DFT results

tetragonal Bi2Pd4Ca (P4_2/mnm, tetragonal) was studied in DFT (r2SCAN), where its formation energy equals -0.45 eV/atom.

orthorhombic BaAsSe3 (Pna2_1, orthorhombic) was studied in r²SCAN+rVV10, where its formation energy equals -1.00 eV/atom.

Within r²SCAN+rVV10, Sr2CeNpS6 (P21/c) is found to have a formation energy of -2.14 eV/atom.

trigonal ScCaKBr6 (P-31c, trigonal) was studied in r²SCAN+rVV10, where its formation energy equals -2.08 eV/atom.

Within r²SCAN+rVV10, triclinic C13H15N3O2S (P-1, triclinic) is found to have a formation energy of -0.11 eV/atom.

Within DFT (r2SCAN), tetragonal AlRu4Si3 (I4/mmm, tetragonal) is found to have a formation energy of -0.73 eV/atom.

Within DFT (r2SCAN), cubic AuCo4Se8 (F-43m, cubic) is found to have a formation energy of -0.27 eV/atom.

orthorhombic In3CuCa (Pnma, orthorhombic) was studied in DFT (r2SCAN), where its formation energy equals -0.34 eV/atom.

La5Ga (C2/m) was studied in DFT (r2SCAN), where its formation energy equals -0.20 eV/atom.

Within r²SCAN+rVV10, rhombohedral LaCsSeS (R3m, rhombohedral) is found to have a formation energy of -2.14 eV/atom.

Within DFT (r2SCAN), cubic AlIr2Mg (Fm-3m, cubic) is found to have a formation energy of -0.76 eV/atom.

Within DFT (r2SCAN), monoclinic GaAu2Sr2 (C2/c, monoclinic) is found to have a formation energy of -0.70 eV/atom.

Within DFT (r2SCAN), Ba2Pd4InGa3 (P-4m2) is found to have a formation energy of -0.69 eV/atom.

rhombohedral Sn2Ni2NbMg (R3m, rhombohedral) was studied in DFT (r2SCAN), where its formation energy equals -0.30 eV/atom.

Within r²SCAN+rVV10, monoclinic NbCa2Na3Se6 (C2/m, monoclinic) is found to have a formation energy of -1.52 eV/atom.

Within DFT (r2SCAN), monoclinic Sn2Ni2Sb (P2_1/m, monoclinic) is found to have a formation energy of -0.06 eV/atom.

hexagonal In3La5Sr (P-62m, hexagonal) was studied in DFT (r2SCAN), where its formation energy equals -0.50 eV/atom.

Within r²SCAN+rVV10, monoclinic ScCuTlBr6 (C2, monoclinic) is found to have a formation energy of -1.17 eV/atom.

orthorhombic K3Hg3S2O6Br5 (Pnma, orthorhombic) was studied in DFT (r2SCAN), where its formation energy equals -1.31 eV/atom.

CuKCs2F6 double perovskite was studied in DFT (r2SCAN), where its formation energy equals -2.60 eV/atom.

Within DFT (r2SCAN), orthorhombic Zn5Ni6Mn (Cmmm, orthorhombic) is found to have a formation energy of -0.25 eV/atom.

Na2Ta2SeS3 (P3m1) was studied in DFT (r2SCAN), where its formation energy equals -1.30 eV/atom.

Pt2AlO6 (Pnnm) was studied in DFT (r2SCAN), where its formation energy equals -1.28 eV/atom.

Within DFT (r2SCAN), tetragonal Zn3RhSr2Ge4 (P-4m2, tetragonal) is found to have a formation energy of -0.45 eV/atom.